[r²SCAN] TaBi₂NaO₆ [R3], R3 site ordering, fraction of unlike pairs = 50%: energy of formation = -2.05 eV/atom
[GFN1-xTB (tight binding)] PdAg₈ [P3̄m1]: volume = 18.5 Å³/atom